DFT results

HSE06 run on In3P2As (P-3m1), uniaxial strain ∥ [0001]: -0.5% finished: computed band gap = 0.00 eV
LAK run on Ge3Si2C (I-4m2), +1% (001) biaxial strain (remark: doubtful: the gap is so narrow that the bands may be crossed or inverted) finished: computed band gap = 0.12 eV
PBE0 run on ordered RbSe0.75S0.25 (P3m1) finished: computed band gap = 2.86 eV
rVV10 run on YSbOS2 (P4/nmm), at the lattice parameters of BiSbOS2 finished: computed band gap = 0.20 eV
HSE12 run on CoNiTe4 (P2_1/c) finished: computed band gap = 0.00 eV
HSE06 run on ZrGaAl2 (Fmmm) finished: computed band gap = 0.00 eV
HSE06 run on ordered Ga0.5Al0.5Sb (P-4m2) finished: computed band gap = 1.05 eV
r²SCAN+SOC run on Sn2CGe (P3m1) finished: computed band gap = 0.00 eV
HSE06 run on BaSrSc2Se6 (Cm) finished: computed band gap = 2.48 eV
HSEsol run on Si5C (P3m1), under 2 GPa pressure finished: computed band gap = 0.00 eV
r²SCAN+rVV10+SOC run on ZrSnSe2Te2 (P3m1), at the lattice parameters of ZrTiSe2Te2 finished: computed band gap = 0.00 eV
HSE06 run on LiFeHf2O6 (R3) finished: computed band gap = 3.89 eV